formula & space group & theory & remark & formation enthalpy [eV atom⁻¹] \\
\hline
CoFe$_{7}$ & Fmmm & PET-OMat-S (machine-learned potential) & - & 0.09 \\
SrIrZnSn & R3m & optB86b-vdW & doubtful: it includes the strain energy of another functional's geometry & -0.40 \\